Calculated properties

With DFT (r2SCAN), we obtain for intermetallic Ni₄Rh₂Zn in C2/m a μ_Rh of 0.72 μ_B and a μ_Zn of -0.03 μ_B.
Calculations on K₂Cu₂NpS₄ (potassium copper neptunium sulfide) in C2/m with DFT (r2SCAN) yield a μ_Cu of -0.05 μ_B and a μ_Np of 3.00 μ_B.